Calculated properties

When a (001)-oriented surface of α-MoSi₂ (thickness t = 15.7 Å) is calculated with PET-OMat-S (machine-learned potential), the surface energy γ is 2.12 J m⁻².
When a (110)-oriented surface of In1 Sb1 (thickness t = 14.1 Å) is calculated with PBE, the average nearest-neighbor distance ⟨dNN⟩ is 2.860 Å, the film thickness measured between the outermost atomic centers is 12.31 Å and the shortest interatomic distance is 2.845 Å.
We ran PBE on a (112̄0)-oriented surface of C1 N1 Nb1 V1 (space group P3m1) (thickness t = 4.3 Å) and found that its density of states N(E) averaged over approximately EF ± 0.2 eV is 0.756 states/eV per atom.
When Ga1 In1 S3 (space group Cm) is calculated with r2SCAN (remark: doubtful: it includes the strain energy of another functional's geometry), the ΔEf is -0.77 eV per atom.
When Cu1 O1 (space group P4₂/mmc) is calculated with SevenNet-l3i5 (machine-learned potential), the ΔEf is -0.59 eV per atom. In the lab, Cu1 O1 (monoclinic, C2/c) shows a formation enthalpy of -157.3 kJ/mol.
When ordered MoTe₁.₅S₀.₅ (space group Cm) is calculated with HSE06@PBE, the theoretical band gap is 1.04 eV.
We ran WC on Al1 In1 O2 S1 (space group P1) (remark: doubtful: it includes the strain energy of another functional's geometry) and found that its ΔEf is -1.82 eV per atom.
We ran PBEsol on a (110)-oriented surface of Co2 Mo1 Ta3 (space group Fmm2) (thickness t = 8.5 Å) and found that its average nearest-neighbor distance ⟨dNN⟩ is 2.481 Å, its film thickness measured between the outermost atomic centers is 7.196 Å and its shortest interatomic distance is 2.392 Å.
When Ge2 Hf1 O8 Zr1 (space group P422) is calculated with PBE, the mass per unit volume is 7.159 g/cm3, the average nearest-neighbor distance ⟨dNN⟩ is 1.876 Å, the a-axis length is 5.156 Å, the c lattice constant is 4.738 Å and the average distance from Ge to its 4 nearest neighbors is 1.808 Å.
When Ag_Cu in Ba2 Cu1 Hg1 O4 (space group P4/mmm) (1/4 substitution) is calculated with PBEsol, the energy of substitution is 1.20 eV.
When ordered Mg₀.₅Zn₀.₅Se (space group P3m1) is calculated with HSE06, the theoretical band gap is 2.94 eV.
When Ta2NbVO8 (space group C222) is calculated with PBEsol (remark: doubtful: the cell and its end members may not have kept one structure), the mixing energy relative to Nb₃VO₈ and Ta₃VO₈ in the C222 structure is 2.740 meV atom⁻¹.
We ran PBEsol on Au1 Pd1 (space group R3̄m) ((0001) biaxial strain ε = +1% (a {111} plane of the underlying cubic structure)) (remark: doubtful) and found that its density of states N(E) averaged over approximately EF ± 0.4 eV is 0.683 states/eV per atom.
We ran PBEsol on Au4 Cu1 In1 Ni6 (space group Pmm2) and found that its density of states N(E) averaged over approximately EF ± 0.4 eV is 0.876 states/eV per atom.
When a (112̄0)-oriented surface of ordered Mg₀.₂₅Zn₀.₇₅O (space group P3m1) (thickness t = 6.5 Å) is calculated with PBEsol, the surface energy γ is 1.13 J m⁻².
When As_S in a sheet of Ge1 S1 (1/16 substitution) is calculated with MACE-MPA-0 (machine-learned potential), the energy of substitution is 1.13 eV.
When a (101)-oriented surface of B2 Ir2 Zn1 (space group I4/mmm) (thickness t = 5.8 Å) is calculated with PBEsol, the average nearest-neighbor distance ⟨dNN⟩ is 2.159 Å, the film thickness measured between the outermost atomic centers is 5.055 Å and the shortest interatomic distance is 2.027 Å.
We ran r2SCAN on a (010)-oriented surface of ordered Si₂.₅Ge₁.₅C (space group Cm) (thickness t = 3.5 Å) (remark: doubtful: it includes the strain energy of another functional's geometry) and found that its surface energy γ is 0.74 J m⁻².
We ran PBEsol+D3(BJ) on a two-dimensional crystal of 4H-SnS₂ (1L nanosheet) and found that its electron affinity χ is 5.32 eV. In the lab, SnS2 (P-3m1) shows an electron affinity of 4.16 eV (single crystal, 300 K, slight surface contamination, possible band bending, XPS and IPES).
When a (100)-oriented surface of Cu1 La1 O1 Se1 (space group P4/nmm) (thickness t = 6.1 Å) is calculated with PBEsol (remark: doubtful: it includes the strain energy of another functional's geometry), the surface energy γ is 0.84 J m⁻².
When ordered Sc₀.₂₅Al₀.₇₅N (space group Pm3̄m) is calculated with PET-OMat-S (machine-learned potential), the ΔEf is -1.29 eV per atom.
When a (001)-oriented surface of ordered Ge₀.₈Si₀.₂ (space group C2/m) (H-terminated 16.5 Å slab) is calculated with PBE, the excess energy per unit surface area vs. the bulk and free H₂ molecules is 0.532 J m⁻².
We ran PBEsol on the (11-20) surface of In2CTe (space group R3m) (7.9 Å film) and found that its average nearest-neighbor distance ⟨dNN⟩ is 2.318 Å, its film thickness measured between the outermost atomic centers is 6.859 Å and its shortest interatomic distance is 2.109 Å.
We ran PBE+D3(BJ) on S2 Se3 Te1 Zn6 (space group P2) and found that its orientationally averaged effective hole mass (harmonic average) is 0.370 m0.